Formula  Space group  System  Theory  Remark  Result
intermetallic SrAgGa6  P4/mmm, tetragonal  -  PBEsol  -  electronic DOS in a window of about ±0.4 eV centered on the Fermi energy 0.280 states/eV per atom; highest Γ-point phonon frequency of the simulation cell 226.8 1/cm
Sc2S3  Fddd  (100) surface, 3.7 Å film  HSEsol  -  ionization potential 6.69 eV
calcium zirconium tantalum nitride Ca4Zr3TaN8  R-3m, rhombohedral  P substituting for N (next to 3 Ca and 3 Zr), substituted fraction x = 1/16  HSE06  -  electronic DOS in a window of about ±0.4 eV centered on the Fermi energy 0.122 states/eV per atom
barium lanthanum tantalum oxide Ba2LaTaO6  R-3, rhombohedral  -  r²SCAN  -  lattice parameter along the a axis 6.155 Å; length of lattice vector c 14.81 Å
AlGa5N5P  Cm, monoclinic  neutral P-on-N antisite defect (site 5 of 5), pure-element reservoirs, 36-atom supercell  PBEsol  -  formation energy 2.21 eV
YHBrI  -  neutral Y-site vacancy in a sheet, supercell of 36 atoms  HSE06  doubtful: differences from other cells or methods may come from unequal k-meshes, smearings or other settings  largest local spin magnetic moment μ_spin 0.497 Bohr magnetons
Ta4VMn5  P4/mmm  -  MVS  -  electronic DOS in a window of about ±0.2 eV centered on the Fermi energy 0.320 states/eV per atom
ordered TiPtSe1.5S0.5Te2  P1, triclinic  -  r2SCAN+rVV10  -  formation enthalpy -0.78 eV/atom
magnesium manganese oxide Mg3MnO4  I4/mmm, tetragonal  (100) slab, thickness t = 4.3 Å  PBEsol+SOC  not the ground state  E_vac − E_CBM 2.34 eV
Sn2MnSbO8  Cmmm, orthorhombic  Bi substituting for Sn, substituted fraction x = 1/4  LDA  -  electronic DOS in a window of about ±0.4 eV centered on the Fermi energy 0.161 states/eV per atom; spin polarization around the Fermi energy 31.40 %; net spin magnetization integrated over the cell 6.972 Bohr magnetons; largest local spin magnetic moment μ_spin 3.442 Bohr magnetons
CdHgSeTe  R3m  -  r²SCAN  -  lattice parameter along the a axis 4.510 Å; length of lattice vector c 22.01 Å
thallium(I) orthophosphate  P63, hexagonal  Sb substituting for P, substituted fraction x = 1/4  r²SCAN  -  calculated widest gap in the density of states around EF 2.723 eV; calculated energy gap between occupied and unoccupied states 2.723 eV
YZn2Ge2  Cmcm  (001) surface, 7.9 Å film  mBEEF  -  electronic DOS in a window of about ±0.2 eV centered on the Fermi energy 0.497 states/eV per atom
potassium silver vanadium oxide KAg2VO4  I-42m, tetragonal  -  HSE06  -  lattice parameter along the a axis 5.831 Å; length of lattice vector c 7.438 Å; mass density 4.856 g/cm3; mean nearest-neighbor separation 2.015 Å; shortest nearest-neighbor distance 1.711 Å
intermetallic TaPd3(10-11) surface  P63/mmc, hexagonal  thickness t = 13.2 Å  r2SCAN+SOC  -  electron work function 4.21 eV
gold tin antimonide AuSn4Sb3  Pmn21, orthorhombic  In substituting for Sn (site 1 of 3), substituted fraction x = 1/16  r²SCAN  -  substitution energy -0.17 eV
intermetallic LaYAg2  P4/mmm, tetragonal  -  SCAN+rVV10  -  electronic DOS in a window of about ±0.2 eV centered on the Fermi energy 0.711 states/eV per atom; mean magnitude of the group velocity on the Fermi surface 4.719 10⁵ m/s
MgNi3PdAg4  Imm2  -  SevenNet-l3i5 (machine-learned potential)  -  modulus of rigidity (Hill average) 34.54 GPa; Hill-averaged Young's modulus 94.56 GPa; highest Γ-point phonon frequency of the simulation cell 280.8 1/cm; mixing energy relative to MgPd4Ag4 and MgNi4Ag4 in the I4/mmm structure 17.52 meV atom⁻¹; VRH Poisson's ratio 0.369; polycrystalline longitudinal sound velocity 4.337 km s⁻¹
Cu2As2O7  C2/c  neutral O vacancy (site 3 of 4), 44-atom cell, from the pure elements  r2SCAN+D3(BJ)  not the ground state; doubtful: it includes the strain energy of another functional's geometry  formation energy 2.02 eV
magnesium scandium sulfide MgScS2  R-3m, rhombohedral  (11-20) slab, thickness t = 7.2 Å  WC  -  electronic DOS in a window of about ±0.2 eV centered on the Fermi energy 0.685 states/eV per atom
ZrAuGa  P-6m2  (11-20) surface, 4.3 Å film  r²SCAN  -  specific surface energy 1.61 J m⁻²
intermetallic Sc3Ni8In  R3m, rhombohedral  -  r2SCAN+rVV10  -  electronic DOS in a window of about ±0.4 eV centered on the Fermi energy 0.795 states/eV per atom
In6PAs2Sb3  P1, triclinic  Ga substituting for In (site 5 of 6), substituted fraction x = 1/12  LDA  -  substitution energy -0.18 eV
Hf4Rh3Zn  I4/mmm  (100) surface, 6.9 Å film  PBEsol  -  electronic DOS in a window of about ±0.2 eV centered on the Fermi energy 0.612 states/eV per atom
intermetallic TaMo6(11-20) surface  R-3, rhombohedral  thickness t = 17.6 Å  PBEsol  -  electron work function 4.35 eV
intermetallic MgZr3  R-3m, rhombohedral  -  EAM (force field)  -  elastic constant C44 24.35 GPa; VRH Poisson's ratio 0.350; polycrystalline longitudinal sound velocity 4.780 km s⁻¹; polycrystalline transverse sound velocity 2.296 km s⁻¹; θD from elastic constants 271.4 K
ordered AlAs0.5Sb0.5  R-3m, rhombohedral  neutral Al-site vacancy, supercell of 28 atoms  LDA  -  electronic DOS in a window of about ±0.4 eV centered on the Fermi energy 0.357 states/eV per atom
La4HfZrO10  Amm2  neutral Hf interstitial, 48-atom cell  HSE06  -  calculated widest gap in the density of states around EF 3.804 eV; calculated energy gap between occupied and unoccupied states 1.036 eV
NiAs-type nickel monosulfide(10-10) surface  -  thickness t = 8.8 Å  PET-MAD-S 1.6 (machine-learned potential)  -  specific surface energy 0.44 J m⁻²
YZrAs  I4/mmm  neutral As-on-Y antisite, 30-atom cell, from the pure elements  PET-MAD-S 1.6 (machine-learned potential)  -  formation energy 2.17 eV
sodium strontium tin chloride Na2SrSnCl6  R3, rhombohedral  Ca substituting for Na (site 1 of 2), substituted fraction x = 1/8  PBEsol  -  net spin magnetization integrated over the cell 1 Bohr magnetons; largest local spin magnetic moment μ_spin 0.111 Bohr magnetons
intermetallic MgSc3Zn(001) surface  Cmcm, orthorhombic  thickness t = 9.4 Å  EV93  -  electronic DOS in a window of about ±0.2 eV centered on the Fermi energy 1.245 states/eV per atom